bare a-InGaZnO4 surface, surface Zn atom (bonded to 3 O, and to O of the adsorbate; 1.6 Å below the adsorbate-free surface's top heavy atom) beside intact adsorbed EtOH, coverage 0.86 per nm² by HSE06 ΔSCF on r2SCAN+rVV10 geometries (remark: its lab check passed, but had no case like this; one small patch, and a learned potential made the glass) => binding energy offset of the zinc 2p3/2 photoemission peak from the substrate's own peak 0.34 eV
clean wurtzite ZnO(10-10), surface Zn atom (bonded to 3 O; 0.3 Å below the surface's top heavy atom; one of 8 alike) by PBEsol ΔSCF on r2SCAN+rVV10 geometries => binding energy offset of the zinc 2p3/2 photoemission peak from the substrate's own peak 0.78 eV